DFT results

At the GGA-PBEsol level, LaRh2Si2 (lanthanum rhodium silicide) [I4/mmm] shows a formation energy per atom of -1.11 eV per atom. At the PET-OMAD-S (machine-learned potential) level, IrCuAl intermetallic [F-43m] shows a formation energy per atom of 0.03 eV per atom. At the GGA-PBE level, Mg6BiSb3 (magnesium bismuth antimonide) [Cm] shows a formation energy per atom of -0.34 eV per atom. At the PET-OMAD-S (machine-learned potential) level, WVC2 (tungsten vanadium carbide) [P-6m2] shows a formation energy per atom of -0.15 eV per atom.